Simulation summary

SrAuCuGe2 (space group I-4m2), +0.75% biaxial strain in the (001) plane
functional: r2SCAN
remark: without LO-TO splitting
highest zone-center phonon: 207 cm-1

triclinic In1 O1 P1 S3 (space group P1)
functional: r2SCAN
remark: doubtful: two programs disagree under PBEsol
hole mass (harmonic mean over directions): 1.392 m_e

rhombohedral Au1 Rh1 S2 (space group R-3m)
functional: r2SCAN
lattice constant a: 3.548 Å
lattice constant c: 20.90 Å
density: 7.960 g/cm³
mean distance to the nearest neighbour: 2.315 Å
mean distance from Rh to its 6 nearest neighbours: 2.367 Å

orthorhombic Al9 Hf1 Ta2 (space group Fmmm)
functional: MACE-MPA-0 (machine-learned potential)
lowest optical phonon at the zone centre (negative if imaginary): 83.63 cm⁻¹

hexagonal As1 La1 Ni1 (space group P6_3/mmc)
functional: r2SCAN
remark: without LO-TO splitting
highest zone-center phonon: 225 cm-1

orthorhombic B2 Fe1 Re1 (space group Amm2)
functional: HSE06
remark: doubtful
lowest optical phonon at the zone centre (negative if imaginary): 198.5 cm⁻¹

orthorhombic B1 C2 Ga3 Rh4 Y2 (space group Amm2)
functional: PET-MAD-S 1.6 (machine-learned potential)
highest zone-centre vibration of the computed cell: 1020 cm⁻¹

orthorhombic In1 N4 Sc2 Y1 (space group Cmmm)
functional: rev-vdW-DF2
volume: 12.6 Å³/atom

rhombohedral Cd1 Se1 Te4 Zn4 (space group R3m)
functional: PET-MAD-S 1.6 (machine-learned potential)
shear modulus (Hill average): 22.15 GPa
Young's modulus (Hill average): 57.28 GPa
elastic constant C11: 78.36 GPa
elastic constant C12: 30.06 GPa
elastic constant C13: 26.91 GPa
elastic constant C33: 91.69 GPa

tetragonal La1 Pt4 Zn2 (space group I4/mmm)
functional: PET-OMat-S (machine-learned potential)
elastic constant C44: 25.05 GPa
Poisson's ratio (Hill average): 0.397
longitudinal speed of sound in a polycrystal: 3.551 km/s
transverse speed of sound in a polycrystal: 1.469 km/s
elastic Debye temperature: 189.6 K

tetragonal Ba1 Lu1 Te2 (space group P4/mmm)
functional: PBEsol
bulk modulus: 43 GPa

orthorhombic Al1 B1 Y1 (space group Cmcm)
functional: HSE06
bulk modulus: 84 GPa